{"formula": "trigonal ordered Sn0.0625Ge0.75Si0.1875", "sg": "P3m1, no. 156", "case": "neutral Sn antisite on the Ge site (site 3 of 12), calculated in a cell of 64 atoms", "xc": "GFN1-xTB (tight binding)", "theoretical HOMO-LUMO gap [eV]": 0.000}
{"formula": "tetragonal ordered In0.25Ga0.75N", "sg": "P-4m2, no. 115", "case": "neutral vacancy on the In sublattice, calculated in a cell of 32 atoms", "xc": "GGA-PBEsol", "remark": "doubtful: the moment doesn't fit the electron count, so bands are partly filled on this k-mesh", "theoretical HOMO-LUMO gap [eV]": 0.000}
{"formula": "trigonal Al2GaPSb2", "sg": "P3m1, no. 156", "case": "Ge incorporated on the P sublattice (next to 3 Al and 1 Ga), 1 out of 6", "xc": "SG4", "theoretical HOMO-LUMO gap [eV]": 0.000}
{"formula": "rhombohedral NiRuTa2Si2", "sg": "R3m, no. 160", "case": "neutral Si antisite on the Ni site, calculated in a cell of 24 atoms", "xc": "HSE06 hybrid DFT", "remark": "doubtful: the moment doesn't fit the electron count, so bands are partly filled on this k-mesh", "theoretical HOMO-LUMO gap [eV]": 0.000, "total magnetic moment per cell [μ_B]": 1.25, "largest local spin magnetic moment μ_spin [μ_B]": 0.138}
{"formula": "Na2IrF6", "sg": "P-31m", "case": "neutral F vacancy, 27-atom cell", "xc": "HISS", "theoretical HOMO-LUMO gap [eV]": 1.875, "total magnetic moment per cell [μ_B]": 2, "largest local spin magnetic moment μ_spin [μ_B]": 0.666}
{"formula": "orthorhombic ZnPd3O6", "sg": "Cmmm, no. 65", "case": "In incorporated on the Zn sublattice, 1 out of 4", "xc": "vdW-DF3-opt1", "theoretical HOMO-LUMO gap [eV]": 0.000}
{"formula": "monazite-type CaSO4", "sg": "P21/c, no. 14", "case": "vanadium incorporated on the S sublattice, 1 out of 4", "xc": "HSE12", "theoretical HOMO-LUMO gap [eV]": 3.052, "total magnetic moment per cell [μ_B]": 1, "largest local spin magnetic moment μ_spin [μ_B]": 0.714}
{"formula": "rhombohedral ordered ZnS0.75Te0.25", "sg": "R3m, no. 160", "case": "neutral vacancy on the S sublattice (site 1 of 3), calculated in a cell of 32 atoms", "xc": "HSE06 hybrid DFT", "theoretical HOMO-LUMO gap [eV]": 0.615}
{"formula": "LuHCl", "case": "C substituting for H in a sheet, 1 in 8", "xc": "HSE06 hybrid DFT", "remark": "doubtful: the run may have ended in a false, metastable or unconverged electronic or spin state", "theoretical HOMO-LUMO gap [eV]": 0.439}
{"formula": "triclinic MgP4", "sg": "P-1, no. 2", "case": "Pb incorporated on the P sublattice (4-fold site), 1 out of 24", "xc": "r2SCAN meta-GGA", "theoretical HOMO-LUMO gap [eV]": 0.051}
{"formula": "MgCoCrS4", "sg": "Imma", "case": "V substituting for Cr, 1 in 4", "xc": "GGA-PBEsol", "theoretical HOMO-LUMO gap [eV]": 0.000}
{"formula": "Bi3O4Br", "sg": "P4/mmm", "case": "Pb substituting for Bi (8-fold site), 1 in 12", "xc": "HSE06 hybrid DFT", "theoretical HOMO-LUMO gap [eV]": 1.116, "total magnetic moment per cell [μ_B]": 1, "largest local spin magnetic moment μ_spin [μ_B]": 0.329}
{"formula": "Na2Li2SrP2", "sg": "R-3m", "case": "neutral P vacancy, 49-atom cell", "xc": "r2SCAN meta-GGA", "theoretical HOMO-LUMO gap [eV]": 0.000}
{"formula": "hexagonal In2ZnS4", "sg": "P-3m1, no. 164", "case": "Pb incorporated on the In sublattice (6-fold site), 1 out of 12", "xc": "rVV10", "remark": "doubtful", "theoretical HOMO-LUMO gap [eV]": 0.000}
{"formula": "Ba5Nb4O15", "sg": "P-3m1", "case": "Ca substituting for Nb (3-fold site), 1 in 4", "xc": "PBEsol+SOC", "theoretical HOMO-LUMO gap [eV]": 0.607}
{"formula": "Ag2HgGeS2Se2", "sg": "C2", "xc": "DFT-LDA", "theoretical HOMO-LUMO gap [eV]": 0.062}
{"formula": "C54 Al2Ru", "case": "Ga incorporated on the Ru sublattice, 1 out of 8", "xc": "HSE06 hybrid DFT", "theoretical HOMO-LUMO gap [eV]": 0.000}
{"formula": "tetragonal ordered Sn0.1Ge0.3Si0.6", "sg": "I-4m2, no. 119", "xc": "GGA-PBEsol", "theoretical HOMO-LUMO gap [eV]": 0.194}
{"formula": "monoclinic ordered Sn0.5Ge0.5Se0.25Te0.75", "sg": "Cm, no. 8", "case": "Br incorporated on the Te sublattice (site 3 of 3), 16.7% Br-doped", "xc": "r2SCAN meta-GGA", "theoretical HOMO-LUMO gap [eV]": 0.000}
{"formula": "monoclinic Ga4CaO7", "sg": "C2/c, no. 15", "case": "Ru incorporated on the Ga sublattice (site 2 of 2), 1 out of 16", "xc": "GGA-PBEsol", "theoretical HOMO-LUMO gap [eV]": 0.371}
{"formula": "orthorhombic ordered Si0.5Ge0.25Sn0.25", "sg": "Pmm2, no. 25", "case": "neutral vacancy on the Si sublattice (next to 2 Ge and 2 Si), 32-atom simulation cell, +1.5% equibiaxial strain parallel to (001), a {001} plane of the underlying tetragonal lattice", "xc": "DFT-LDA", "theoretical HOMO-LUMO gap [eV]": 0.000}
{"formula": "tetradymite-type Sb2SeTe2", "sg": "R-3m", "case": "Bi substituting for Se, 1 in 7", "xc": "rev-vdW-DF2", "theoretical HOMO-LUMO gap [eV]": 0.000}
{"formula": "β-Si3N4", "sg": "P63/m, no. 176", "case": "Mn incorporated on the Si sublattice, 1 out of 18", "xc": "r2SCAN meta-GGA", "theoretical HOMO-LUMO gap [eV]": 0.452}
{"formula": "orthorhombic ordered In0.75Al0.25P0.5Sb0.5", "sg": "Fmm2, no. 42", "case": "neutral vacancy on the Sb sublattice, calculated in a cell of 32 atoms", "xc": "GGA-PBEsol", "theoretical HOMO-LUMO gap [eV]": 0.000}